DFT results

La6Pd3PtGe4 (space group C2)
functional: PET-MAD-S 1.6 (machine-learned potential)
incompressibility: 59 GPa

(10-10)-oriented CsKNa2Te2 surface (space group P-3m1), d_slab = 13.9 Å
functional: HSE06 hybrid DFT
mean nearest-neighbour distance: 3.227 Å
distance between the top and bottom atomic planes of the slab: 12.42 Å
smallest interatomic separation: 2.913 Å

In3Ga3Al2P8 (space group P-4), neutral P-on-Ga antisite (site 2 of 2), 32-atom cell
functional: r2SCAN meta-GGA
remark: doubtful
total spin moment per cell: 0.222 μ_B
maximum spin magnetic moment on a single atom: 0.032 μ_B

Mg6NiO8 (space group Fm-3m), neutral antisite Ni on the Mg sublattice (NiMg), 30-atom supercell
functional: MS0
total spin moment per cell: 2 μ_B
maximum spin magnetic moment on a single atom: 1.686 μ_B

ordered Si0.5Ge0.4Sn0.1 (space group C2)
functional: DD-r²SCANH+SOC
theoretical widest band gap in the vicinity of the Fermi level: 0.841 eV
theoretical energy gap between occupied and unoccupied states: 0.841 eV

L12 Ni3Ge, Be at the Ge position (BeGe), substituted fraction x = 1/8
functional: r2SCAN meta-GGA
lattice parameter a: 3.518 Å
mean dopant–neighbour distance over the 12 closest atoms: 2.447 Å
volumetric strain based on volume per atom: -1.246 %

(0 1 0)-oriented Pd2P surface (space group Cmc21), d_slab = 8.3 Å
functional: DFT (PBEsol)
mean nearest-neighbour distance: 2.354 Å
distance between the top and bottom atomic planes of the slab: 6.084 Å
smallest interatomic separation: 2.313 Å

Ag2Cu7 (space group I4/mmm)
functional: vdW-DF3-opt1
theoretical bandgap: 0.00 eV

LaCo3Ga2 (space group P6/mmm), In at the Ga position (InGa), substituted fraction x = 1/12
functional: DFT (PBEsol)
substitution energy: 1.06 eV

NbVCu2Ge4 (space group P4mm), neutral H interstitial (H(i)), 32-atom supercell
functional: TM
N(E) within ~0.4 eV of EF: 0.315 states/eV per atom

TiPt2Se3Te3 (space group P3m1)
functional: BEEF-vdW
N(E) within ~0.4 eV of EF: 0.463 states/eV per atom
near-EF spin polarization: 30.76 %
maximum spin magnetic moment on a single atom: 0.369 μ_B

Mg2ZrTiNi4Bi4 (space group I-4)
functional: r²SCAN0
theoretical bandgap: 1.04 eV